DFT results

the reaction Rh(acac)(cod)* → Rh(CH3C(O)CHC(CH2)O)(cod)* + H* on Rh(111) precovered with 5.1 H per nm² (1.57 nm² cell, acac: acetylacetonate, cod: 1,5-cyclooctadiene) was studied in RPBE//rev-vdW-DF2 (remark: the reactant is unbound in this method, so this means little), where its intrinsic activation energy of the surface step, from the adsorbed reactant equals 0.58 eV.

the reaction cyclo[C(CH2CH3)CH2CHCHCHCH]* → PhEt* + H* on Mo(321) (PhEt: ethylbenzene) was studied in RPBE//rev-vdW-DF2, where its intrinsic activation energy of the surface step, from the adsorbed reactant equals 0.28 eV.

loss of a C atom from CH₂C(C)C(C)CHCHC* to the Ru(0001) surface, leaving CH₂C(C)CCHCHC* + C* was studied in RPBE//rev-vdW-DF2, where its intrinsic activation energy of the surface step, from the adsorbed reactant equals 1.42 eV.

Within rev-vdW-DF2, the reaction IrO(EtCp)* → Ir(EtCp)* + O* on Ir(211) (remark: this method missed its lab check) is found to have an intrinsic activation energy of the surface step, from the adsorbed reactant of 0.35 eV.